DFT results

| compound | system | method | remark | As 3d core-electron binding energy shift (ΔCEBE) relative to the pristine lattice [eV] | initial-state As 3d binding-energy shift with respect to the pristine crystal [eV] | screening contribution to the As 3d binding-energy shift with respect to the pristine crystal [eV] |
|---|---|---|---|---|---|---|
| zinc-blende GaAs | B-Cu pair (B_Ga–Cu_Ga), charge -2, atom: As with 1 B at 2.14 Å, 1 Cu at 2.38 Å and 2 Ga at 2.45 to 2.46 Å, 2.1 Å from the defect | r2SCAN ΔSCF | such values missed their lab check; one k-point can split like atoms by about 0.3 eV | -0.70 | -0.72 | 0.02 |